Calculated properties

LDA gives tetragonal Mn2 Ni3 Rh3 (space group #115) a magnetic moment per atom of 0.71 μ_B/atom. GGA-PBEsol predicts that monoclinic Co3 Ni1 Si8 (space group #12) (+1% biaxial strain in the (001) plane) has a DOS within ~0.4 eV of E_F of 0.269 states/eV per atom, a strain energy per atom of 2.191 meV per atom and an average in-plane normal stress (+ tensile, − compressive) of 2.728 GPa. AM05 gives rhombohedral N2 Na1 Ta1 (space group #166) (+3% biaxial strain in the (0001) plane) a calculated energy band gap of 1.44 eV. GGA-PBEsol gives monoclinic Ge2 Ni1 Pt1 (space group #11) a DOS within ~0.2 eV of E_F of 0.367 states/eV per atom. GGA-PBE gives orthorhombic As1 Ni1 Ti1 (space group #62) a maximum spin magnetic moment on a single atom of 0.000 μ_B. r²SCAN gives monoclinic Cd4 S1 Se1 Te2 (space group #6) (+2.4% biaxial strain in the (001) plane, other dimensions held) (remark: doubtful) a strain energy per atom of 9.976 meV per atom. r²SCAN gives trigonal ordered In0.5Al0.5N (space group #156) (+1.5% uniaxial strain along [0001]) an effective mass of electrons of 0.16 mₑ. GGA-PBE predicts that cubic NaTaO3 (space group Pm-3m) (+3% uniaxial strain along [001], other dimensions held) has a strain energy per atom of 13.78 meV per atom and a σ_uniaxial (tensile > 0) of 11.26 GPa. GGA-PBEsol predicts that Nb4CN3 (space group P-3m1) (-2.4% biaxial strain in the (11-20) plane) has a (11-20) out-of-plane strain of 1.652 %. revPBE+D3(BJ) predicts that monoclinic O6 Si2 Sn1 (space group #5) (+1.2% biaxial strain in the (100) plane) has a V/N of 13.6 Å^3/atom. SCAN gives orthorhombic ordered AlP0.25As0.75 (space group #25) a calculated lowest direct bandgap of 1.726 eV. GGA-PBE gives rhombohedral Au1 Cr1 S2 (space group #166) (remark: doubtful: it includes the strain energy of another functional's geometry) an enthalpy of formation of -0.52 eV atom⁻¹.